First-principles data

Compound & Space group & Case & Functional & Remark & Net p spin on the atom (in its PAW sphere) [electrons] \\
\hline
HfSiO$_4$ & No. 141 & Ti–vacancy complex ($\mathrm{Ti_{Hf}}$–$\mathrm{V_{Hf}}$), charge -1, spin 1/2, about C1 symmetry, nucleus: O with 1 Si at 1.69 Å and 1 Hf at 2.36 Å, with the most spin & DFT-HSE06 & this charge is never the stable one & 0.692 \\
w-AlN & - & Hf–O complex ($\mathrm{Hf_{Al}}$–$\mathrm{O_{N}}$), charge -1, spin 1/2, about Cs symmetry, nucleus: N with 4 Al at 1.87 to 1.94 Å, 4.12 Å from the atom with the most spin, mean of 2 alike & DFT-HSE06 & - & 0.008 \\
ordered Hf$_{0.5}$Zr$_{0.5}$O$_2$ & No. 7 & Ga–N complex ($\mathrm{Ga_{Hf}}$–$\mathrm{N_{O}}$), polar orthorhombic phase, Hf and Zr in alternate (001) planes, charge +1, spin 1/2, on the O site with 2 Hf and 1 Zr at a mean 2.11 Å, about C1 symmetry, nucleus: O with 2 Zr at 2.03 to 2.16 Å and 1 Hf at 2.10 Å, 2.61 Å from the atom with the most spin & DFT-HSE06 & - & 0.025 \\
ferroelectric orthorhombic HfO$_2$ & - & In incorporated on the Hf sublattice ($\mathrm{In_{Hf}}$), charge -2, spin 1/2, about C1 symmetry, nucleus: O with 2 Hf at 2.03 Å and 1 In at 2.15 Å, 2.15 Å from the atom with the most spin & DFT-HSE06 & this charge is never the stable one; the electron may be partly the host's own & 0.042 \\
wurtzite GaN & P63mc & In on Ga's site next to Mg on Ga's site, charge 0, spin 1/2, about C1 symmetry, nucleus: N with 3 Ga at 1.91 Å and 1 Mg at 2.05 Å, with the most spin & DFT-HSE06 & may not be the lowest state of this charge; the cell is far too small for this state; sensitive to the k-mesh & 0.056 \\
baddeleyite (ZrO$_2$) & - & Sn incorporated on the Zr sublattice ($\mathrm{Sn_{Zr}}$), charge -1, spin 1/2, about C1 symmetry, nucleus: O with 2 Zr at 2.03 to 2.12 Å and 1 Sn at 2.10 Å, 2.1 Å from the atom with the most spin & DFT-HSE06 & this charge is never the stable one & 0.046 \\
alpha-Al$_2$O$_3$ & No. 167 & Ga–Hf complex ($\mathrm{Ga_{Al}}$–$\mathrm{Hf_{Al}}$), charge 0, spin 1/2, about C3 symmetry, nucleus: O with 2 Al at 1.80 Å and 1 Hf at 2.04 Å, 2.42 Å from the atom with the most spin, mean of 3 alike & DFT-HSE06 & this charge is never the stable one & 0.067 \\
alpha-quartz SiO$_2$ & - & interstitial K atom ($\mathrm{K_{i}}$), charge 0, spin 1/2, about C1 symmetry, nucleus: O with 2 Si at 1.59 to 1.72 Å and 1 K at 2.46 Å, 1.72 Å from the atom with the most spin & DFT-HSE06 & this charge is never the stable one & 0.010 \\